First-principles data

We ran LDA on ordered NiP₀.₅As₀.₅ (space group No. 187) (+3% biaxial strain in the (0001) plane) and found that its density of states within about 0.2 eV of the Fermi level is 0.572 states/eV per atom, its energy relative to the unstrained cell is 19.86 meV/atom and its mean in-plane stress, positive in tension is 7.931 GPa. We ran PBE+D3 on Ga2PBi (space group R3m) (-1% uniaxial strain along [0001]) and found that its density of states within about 0.2 eV of the Fermi level is 0.155 states/eV per atom and its mean Fermi velocity is 4.232 10⁵ m/s. When FeB-type TiSi (space group Pnma) is calculated with r2SCAN, the density of states within about 0.2 eV of the Fermi level is 0.275 states/eV per atom. When LiNiGa2 (space group Fm-3m) is calculated with PBEsol, the density of states within about 0.2 eV of the Fermi level is 0.242 states/eV per atom and the mean Fermi velocity is 9.774 10⁵ m/s. Measurements on CrTe (P63/mmc) find an ordered moment of 2.45 μB (NiAs type, for Cr). When NiAs-type CrTe (space group P63/mmc) is calculated with optB88-vdW, the density of states within about 0.2 eV of the Fermi level is 0.520 states/eV per atom, the mean Fermi velocity is 3.692 10⁵ m/s, the spin polarisation near the Fermi level is 50.50 % and the largest spin moment on one atom is 3.666 μB. We ran PBEsol on HfSiCSn (space group No. 156) and found that its density of states within about 0.2 eV of the Fermi level is 0.379 states/eV per atom. We ran PBE on TaMoCo6 (space group P4/mmm) and found that its density of states within about 0.2 eV of the Fermi level is 0.913 states/eV per atom, its spin polarisation near the Fermi level is 8.64 % and its largest spin moment on one atom is 0.270 μB. When Ag (silver) (space group No. 166) (+1.5% uniaxial strain along [1-100]) is calculated with LDA, the density of states within about 0.2 eV of the Fermi level is 0.282 states/eV per atom, the mean Fermi velocity is 13.16 10⁵ m/s and the uniaxial stress, positive in tension is 1.720 GPa. We ran r2SCAN on CsHgMoS4 (space group F-43m) and found that its density of states within about 0.2 eV of the Fermi level is 0.571 states/eV per atom. We ran PBE+D3(BJ) on 1T-TiTe2 (space group P-3m1) (on the lattice of ZrTe2) and found that its density of states within about 0.2 eV of the Fermi level is 0.480 states/eV per atom, its mean Fermi velocity is 3.662 10⁵ m/s, its Drude plasma energy (mean over directions) is 2.699 eV, its Drude plasma energy (in the basal plane) is 2.928 eV, its Drude plasma energy (along c) is 2.171 eV and its resistivity times mean free path, ρλ (mean over directions) is 29.22 10⁻¹⁶ Ω m². When EuAl₂Si₂ (space group No. 164) (+1.5% uniaxial strain along [0001]) is calculated with WC (remark: doubtful), the density of states within about 0.2 eV of the Fermi level is 0.545 states/eV per atom and the spin polarisation near the Fermi level is 73.08 %. We ran PBE on Hf₂Nb₃CN₄ (space group No. 71) and found that its density of states within about 0.2 eV of the Fermi level is 0.413 states/eV per atom. We ran r2SCAN on Sn₆PbSi₃ (space group No. 8) (-3% uniaxial strain along [100]) and found that its density of states within about 0.2 eV of the Fermi level is 0.025 states/eV per atom, its energy relative to the unstrained cell is 8.133 meV/atom and its uniaxial stress, positive in tension is -2.808 GPa. When Au₄VO₄ (space group No. 82) (on the lattice of Ag4VO4) is calculated with PBE, the density of states within about 0.2 eV of the Fermi level is 0.393 states/eV per atom. When Au₂Ge (space group No. 194) (on the lattice of Au2In) is calculated with PBE, the density of states within about 0.2 eV of the Fermi level is 0.306 states/eV per atom. When Sr₂HfRuO₆ (space group No. 87) is calculated with revTPSS, the density of states within about 0.2 eV of the Fermi level is 0.260 states/eV per atom, the spin polarisation near the Fermi level is -99.60 % and the largest spin moment on one atom is 1.419 μB. We ran PBEsol on hcp Hf (space group P63/mmc) and found that its density of states within about 0.2 eV of the Fermi level is 0.819 states/eV per atom. When CuAuBr₂ (space group No. 166) is calculated with r2SCAN, the density of states within about 0.2 eV of the Fermi level is 0.245 states/eV per atom and the mean Fermi velocity is 2.514 10⁵ m/s. We ran vdW-DF-cx on MnFeNi (space group No. 156) and found that its density of states within about 0.2 eV of the Fermi level is 1.321 states/eV per atom and its mean Fermi velocity is 2.732 10⁵ m/s. We ran PBE on Ti2Rh3Co3 (space group P-4m2) (+1.5% biaxial strain in the (001) plane) and found that its density of states within about 0.2 eV of the Fermi level is 1.229 states/eV per atom, its spin polarisation near the Fermi level is -23.43 %, its largest spin moment on one atom is 0.959 μB, its energy relative to the unstrained cell is 4.184 meV/atom and its mean in-plane stress, positive in tension is 3.528 GPa. We ran PBE on Ti₂NbMo₃ (space group No. 65) (+2.4% biaxial strain in the (001) plane) and found that its density of states within about 0.2 eV of the Fermi level is 0.996 states/eV per atom. We ran r2SCAN on GdPt2 (space group Fd-3m) and found that its density of states within about 0.2 eV of the Fermi level is 0.401 states/eV per atom and its largest spin moment on one atom is 6.802 μB. We ran WC on ordered Hf₀.₅Ti₀.₅Ge (space group No. 51) (-3.6% uniaxial strain along [001]) and found that its density of states within about 0.2 eV of the Fermi level is 0.481 states/eV per atom. We ran PBE on ReNiAs (space group No. 216) and found that its density of states within about 0.2 eV of the Fermi level is 1.295 states/eV per atom and its mean Fermi velocity is 1.873 10⁵ m/s.